[r²SCAN] BAs (space group F-43m), under a constant hydrostatic pressure of 8 GPa, in tension along [100], other stresses relaxed, stress and strain counted from the hydrostatic state: strain enthalpy (at 1% tensile strain) = 1.2 meV/atom, strain enthalpy (at 2.5% tensile strain) = 7.2 meV/atom, strain enthalpy (at 5% tensile strain) = 28.8 meV/atom, strain enthalpy (at 7.5% tensile strain) = 64.4 meV/atom, strain enthalpy (at 10% tensile strain) = 113.6 meV/atom, strain enthalpy (at 12.5% tensile strain) = 175.7 meV/atom
[rev-vdW-DF2] additional Cl atom adsorbed on the Si-terminated (10-12) surface of TaSi2 carrying 9.2 preadsorbed Cl per nm², in-plane cell area 1.53 nm² (remark: the surface itself rearranges; the layer rearranges into a higher form than its reference, and a lower one may exist; an adsorbed state may be short-lived; the layer has a lower arrangement that the search missed; may include a further rebuilding of the surface; the layer is metastable): shortest bond from adsorbate Cl to surface Si = 2.30 Å, shortest bond from adsorbate Cl to surface Ta = 2.59 Å
[r²SCAN] amorphous In-Ga-Zn-O (In:Ga:Zn = 1:3:6), O atom (bonded to 1 In, 1 Ga and 1 Zn; 3.05 Å from the defect) at an O vacancy with one H 2.9 Å away (charge -1; as H on metal; the missing O was bonded to 1 Ga and 3 Zn; the metals nearest to the vacant site are Zn at 1.7 Å, Ga at 1.7 Å, Zn at 1.7 Å, Zn at 2.6 Å and Zn at 2.9 Å) (remark: such values missed their lab check; a learned potential made the glass; metals trap two of the electrons, and in HSE06 such forms are almost never as stable as charge +1): quadrupole coupling C_Q of ¹⁷O = 5.76 MHz, field-gradient asymmetry η = 0.63
[transition-state theory on PBEsol] lone Ag ad-atom on Ru(10-10) (remark: the same calculation in r2SCAN+rVV10 missed its lab check on barriers): rate per path of hopping in the second easiest direction (25 °C) = 11 s⁻¹, rate per path of hopping in the second easiest direction (100 °C) = 1900 s⁻¹, rate per path of hopping in the second easiest direction (250 °C) = 720000 s⁻¹, rate per path of hopping in the second easiest direction (400 °C) = 1.9e+07 s⁻¹
[PBE0-D3(BJ)/SMD//B3LYP-D4] Zn–S bond oxidation in Zn(OH)(H2O)2-SH (ZnS cluster model) by aqueous H2O2, extra explicit H2O: 3, etchant: 1 mol/L, reaction type: multistep oxidation (remark: this method missed its lab check; the change with temperature is unreliable; the metal has fewer neighbors than in many solids, so may react far more easily than its film; the metal may hold too few waters; ωB97M-V's barriers on metals are below measured ones): log10 of the Eyring rate per bond in s⁻¹ (80 °C, 1 mol/L of etchant) = -3.8
[ωB97X-D3(BJ)] gas-phase protolysis MoCp2Cl2 + HI → MoCp2ClI + HCl: reaction entropy at 298 K and 1 bar = -4.6 J/(mol K), zero-point contribution to the reaction enthalpy = 2.5 kJ/mol
[r2SCAN-D4//ωB97X-D3(BJ)] gas-phase oxidative addition Cu(hfac) + CH3CH2I → Cu(C2H5)(hfac)I, hfac: hexafluoroacetylacetonate (remark: the same calculation in ωB97M-V missed its lab check on activation energies; backside and radical paths weren't searched): activation enthalpy at 298 K (from separated reactants, singlet path) = -93.6 kJ/mol
[RPBE on rescaled r2SCAN geometries] titanium disilicide (space group Cmcm), one S atom captured by the Si monovacancy, energetically most favorable Si site, S adjacent to 8 Si and 4 Ti, including the cost of creating the vacancy, H2S as S source with H2 as by-product, elemental Si reference (remark: not checked against measurements): solution energy (without zero-point energy) = 1.35 eV, solution energy (with zero-point energy from r2SCAN) = 1.26 eV
[PBEsol on HSE06 geometries] aluminium nitride, O–O defect pair (O_N–O_N), charge -1, spin 1/2, about C1 symmetry, nucleus: Al with 1 O at 1.91 Å and 3 N at 1.93 to 1.98 Å, with the most spin (remark: this charge is never the stable one; the isotropic part lacks core polarization): isotropic ²⁷Al hyperfine coupling a = 194 MHz, axial ²⁷Al hyperfine coupling b (A∥ = a + 2b) = 11.8 MHz
[HSE06] Ge vacancy close to the interface of a Si0.5Ge0.5 epilayer pseudomorphically strained to Si(001), at a depth of 7.7 Å in the Si0.5Ge0.5 from interface 1, with 3 Ge + 1 Si as nearest neighbors (remark: one site in one model; this method missed its lab check): isotropic Ge-73 hyperfine coupling of the atom with the most spin (charge state +1) = -107.3 MHz
[HSE06] InGaZnO4 (space group P2/m), Si on Ga's site next to a vacancy of In, with its cations ordered, on the In site with 6 O neighbours at a mean 2.19 Å, net spin 1 μB at charge -1 and 0 μB at charge -2 (remark: from an extrapolated curve; such barriers missed their lab check, and real ones can be far lower): Marcus capture barrier (electron capture at charge -1) = 0.09 eV, classical capture barrier from the configuration-coordinate curves (hole capture at charge -2) = 0.01 eV, Marcus capture barrier (hole capture at charge -2) = 0.00 eV
[r2SCAN+rVV10] one-layer AlInSe2Te sheet isostructural with α-In2Se3, atomic layers Se-Al-Te-In-Se counted from the bottom, the polar form is the one with its fourfold metal below, second-lowest form kept from a search in a 2×2 cell, on the polar form's lattice, space group P1 (remark: not checked against measurements; only roughly relaxed, and may have returned to the polar or another known form): energy relative to the polar form = -10.00 meV per 5-atom cell, magnitude of the electrostatic potential step across it = 0.28 V, thickness between its outer atomic planes = 7.52 Å
[ωB97M-V/SMD//B3LYP-D4] breaking of the silicon–silicon bond in Si(OH)3-Si(SiH3)(GeH3)2 (a molecular model of SiGe) by the HF2⁻ ion in water, associative pathway, 3 additional explicit waters, etchant concentration 1 mol/L (remark: this method missed its lab check): Gibbs energy barrier at 25 °C (largest rise from the reactants or any minimum reached first) = 52.0 kJ/mol, log10 of the Eyring rate per bond in s⁻¹ (25 °C, 1 mol/L of etchant) = 3.7, log10 of the second-order Eyring rate constant per bond in L mol⁻¹ s⁻¹ (25 °C, dilute limit) = 3.7
[r2SCAN+rVV10] NaCl-type MgO–CaO superlattice with (111) orientation, repeating sequence of 3 then 1 cation planes, unstressed cell (remark: not checked against measurements): energy relative to 0.75 rock-salt MgO + 0.25 rock-salt CaO = 149.6 meV per formula unit
[PBEsol on HSE06 geometries] diamond-cubic Ge (space group Fd-3m), Pt on Ge's site, at the measured lattice, charge +1, spin 1/2, about C3v symmetry, nucleus: Ge with 1 Pt at 2.41 Å and 3 Ge at 2.44 to 2.48 Å, 2.41 Å from the atom with the most spin, mean of 3 alike (remark: sensitive to the k-mesh): net spin on the atom (in its Voronoi cell) = 0.033 electrons
[scalar-relativistic ωB97M-V] an isolated pair of neutral La and Pb atoms, lowest electronic state found, relative to the separate atoms (remark: not checked against measurements): interaction energy (0.9 Å apart) = 602.4 eV, interaction energy (1 Å apart) = 383.5 eV, interaction energy (1.1 Å apart) = 249.3 eV
[G0W0@ωB97X-D3(BJ)//ωB97X-D3(BJ)] gaseous RuHCl, name: chlorohydridoruthenium (remark: not checked against measurements; a ground state's spin is unsure): binding energy of occupied level 1 (counted from the highest, with levels of like energy grouped) = 9.7 eV, binding energy of occupied level 2 (counted from the highest, with levels of like energy grouped) = 9.9 eV, binding energy of occupied level 3 (counted from the highest, with levels of like energy grouped) = 10.8 eV, binding energy of occupied level 4 (counted from the highest, with levels of like energy grouped) = 10.9 eV, binding energy of occupied level 5 (counted from the highest, with levels of like energy grouped) = 11.5 eV, binding energy of occupied level 6 (counted from the highest, with levels of like energy grouped) = 11.7 eV
[HSE06 on r2SCAN geometries] amorphous In-Ga-Zn-O (In:Ga:Zn = 10:1:1), H atom (neighbours In at 1.98 Å (which has 5 O), In at 2.00 Å (3 O); nearest O at 2.58 and 2.60 Å) at an O vacancy holding one H (charge 0; as H on metal; the missing O was bonded to 4 In; nearest metals In at 1.9 Å, In at 2.0 Å, In at 2.5 Å, In at 2.9 Å and In at 4.1 Å) (remark: not checked against measurements; a learned potential made the glass; it may ionize in a larger cell; this form is never the stable one in HSE06): isotropic ¹H hyperfine coupling = 280 MHz, principal ¹H hyperfine value (smallest in size) = 274 MHz, principal ¹H hyperfine value (middle in size) = 275 MHz, principal ¹H hyperfine value (largest in size) = 290 MHz
[r²SCAN] ZrAl (space group Cmcm), vacancy–N defect pair (V_Zr–N_i) (remark: only metastable, as the same atoms are lower as a pair): relaxation volume (192-site supercell) = -3.6 Å³, distance from the defect atom to the nearest Al atom = 1.99 Å, distance from the N defect atom to the center of the vacant site = 2.49 Å
[ωB97M-V//ωB97X-D3(BJ)] formation of Ru(OH)(SH)F4 from RuOF4 and H2S via gas-phase addition (remark: spin-contaminated): Eckart tunneling factor at the highest transition state (100 °C, triplet path) = 11, Eckart tunneling factor at the highest transition state (200 °C, triplet path) = 3.6, Eckart tunneling factor at the highest transition state (300 °C, triplet path) = 2.3, Eckart tunneling factor at the highest transition state (400 °C, triplet path) = 1.8
[HSE06-D3(BJ)//r2SCAN+rVV10] H/InN(0001), with the reaction site excluded from the H coverage, reaction SiH3* + H* → SiH4(g) (recombinative desorption) at two neighbouring top atoms (In-SiH3 and In-H), 0.75 ML H coverage, 1.30 nm² surface cell (remark: r2SCAN+rVV10 missed its lab check on barriers): overall barrier (largest rise from any state to a later one, desorption included) = 1.41 eV
[B3LYP-D4/C-PCM] TS2 structure on the Si–N cleavage pathway of SiF3-N(CH3)2 (a molecular model of SiCN) reacting with H3PO4 in water, 3 further explicit waters, etchant at 1 mol/L, associative path; at this point: Si-O forms: Si-N distance (bond to the leaving group) = 1.953 Å, magnitude of the imaginary frequency = 70 cm-1, Si-O distance (forming bond) = 3.009 Å, angle between the forming bond and the bond to the leaving group = 95 degrees
[rev-vdW-DF2//r2SCAN+rVV10] clean 4H-SiC(11-20), etch step COF2(g) → CO (on 1 C) + 2 F (each on 1 Si) (COF2 breaking its C-F bond), surface area of 1.07 nm² per cell (remark: not checked against measurements): adsorption energy before reaction (negative if bound) = -0.30 eV, reaction energy (from the separated reactants to the product) = -4.73 eV
[HSE06 on r2SCAN geometries] Ga-Zn-O in the amorphous phase (Ga:Zn at. ratio 1:2), Zn atom (neighbours O at 1.99, 1.99, 2.01, 2.02 and 2.32 Å; nearest metal Zn at 3.02 Å; 2.21 Å from the defect) at interstitial H (charge +1; as a hydroxyl; nearest metals Zn at 2.2 Å, Ga at 2.5 Å, Zn at 2.5 Å, Zn at 2.9 Å and Ga at 3.0 Å) (remark: such values missed their lab check; a learned potential made the glass): quadrupole coupling C_Q of ⁶⁷Zn = -8.1 MHz, field-gradient asymmetry η = 0.31